Simulation summary

Calculations on a cluster of 3 molybdenum atoms on the (100) face of silicon (2×1 reconstruction), with one NH<sub>2</sub> and one H coadsorbed on every dimer and all NH<sub>2</sub> lined up on one side of the row (lowest-energy structure found, surface reactions included) with DFT (PBEsol) (remark: the same calculation in r2SCAN+rVV10 missed its lab check; may include a change of the surface itself; an atom lies within the surface; includes the cost of raising sunken adatoms to the surface; it reacts with the surface, and a lower structure may well be missing) yield an average adatom–adatom binding energy per atom of the cluster, isolated-adatom reference (positive = attractive) of 0.62 eV.
With r2SCAN+rVV10, we obtain for Nb6 cluster adsorbed on clean TiN(100) (most favorable adsorption geometry found, cluster unreacted with the surface) (remark: this method missed its lab check; a larger cell may hold a lower, longer shape) an average adatom–adatom binding energy per atom of the cluster, isolated-adatom reference (positive = attractive) of 2.18 eV, an energy cost of splitting off one atom as an isolated adatom of 3.23 eV, a formation energy per atom relative to the bulk metal of 1.35 eV, a cluster binding energy per atom with respect to atoms in vacuum (> 0 if bound) of 5.41 eV, a splitting energy into 4-atom + 2-atom adsorbed clusters of 2.41 eV and a splitting energy into 3-atom + 3-atom adsorbed clusters of 4.22 eV.